{"compound": "MgZrPt2Bi2", "space_group": "I-42d", "method": "HSE06", "calculated band gap with spin-orbit coupling [eV]": 0.00}
{"compound": "C18H22CuN4O8S2", "space_group": "P-1", "method": "r²SCAN+rVV10", "calculated band gap [eV]": 1.01}
{"compound": "NiAgZn4", "space_group": "C2/m", "method": "r2SCAN", "shear modulus [GPa]": 38.7, "Young's modulus [GPa]": 104, "Poisson ratio": 0.35, "density [g/cm³]": 8.65, "hydrostatic bulk modulus [GPa]": 116, "universal anisotropy index": 4.7}
{"compound": "KCaTaS4", "space_group": "P2_1/m", "method": "HSE06", "calculated band gap [eV]": 3.31}
{"compound": "Cs4CuAgAs2", "space_group": "C2/m", "method": "r²SCAN+rVV10", "mean Bader charge (Cs) [e]": 0.69, "mean Bader charge (Cu) [e]": -0.12, "mean Bader charge (Ag) [e]": -0.25, "mean Bader charge (As) [e]": -1.19}
{"compound": "Li2Pd(OH)6", "space_group": "P-3", "method": "r²SCAN+rVV10", "mean Bader charge (Li) [e]": 0.91, "mean Bader charge (Pd) [e]": 1.53, "mean Bader charge (O) [e]": -1.15, "mean Bader charge (H) [e]": 0.60}
{"compound": "Ra3CaTa2O9", "space_group": "P-3m1", "method": "r2SCAN", "formation energy [eV/atom]": -3.28}
{"compound": "Cs4SrPu3O12", "space_group": "Im-3m", "method": "r2SCAN", "nearest neighbours (Pu–O) [Å]": 1.89, "nearest neighbours (Sr–O) [Å]": 2.53, "nearest neighbours (Cs–O) [Å]": 3.13}
{"compound": "ZrTaCr", "space_group": "Imma", "method": "r2SCAN", "quadrupole coupling size (Ta) [MHz]": 382, "highest NQR line (Ta) [MHz]": 81.8, "field gradient Vzz (Cr) [×10²¹ V/m²]": -1.35, "field gradient's asymmetry (Cr)": 0.01, "quadrupole coupling size (Cr) [MHz]": 4.89, "highest NQR line (Cr) [MHz]": 2.45}
{"compound": "Nb5Sb4", "space_group": "I4/m", "method": "r2SCAN", "formation energy [eV/atom]": -0.37}
{"compound": "RhIrPd", "space_group": "Pmmn", "method": "r2SCAN", "reflectance (450 nm) [%]": 76, "reflectance (550 nm) [%]": 80, "reflectance (633 nm) [%]": 81, "reflectance (650 nm) [%]": 81}
{"compound": "CeIn3Cl6", "space_group": "P2_1/c", "method": "r²SCAN+U", "electrons per atom (filled shells, Ce 5d)": 1.5, "electrons per atom (filled shells, Ce 4f)": 1.2, "band centre from the valence band top (filled shells, Ce 4f) [eV]": -0.18, "electrons per atom (filled shells, In 5s)": 1.9, "band centre from the valence band top (filled shells, In 5s) [eV]": -2.50, "electrons per atom (filled shells, In 5p)": 0.7}